Calculated properties

* monoclinic Al4As2PSb [Cm]: PBEsol0 (remark: doubtful: it includes the strain energy of another functional's geometry) energy of mixing from Al4As3Sb and Al4P3Sb in the Cm structure 6.259 meV/atom